DFT results

Pt2InP (space group Pmn21), -1% [001] uniaxial strain by LDA => density of states within about 0.2 eV of the Fermi level 0.316 states/eV per atom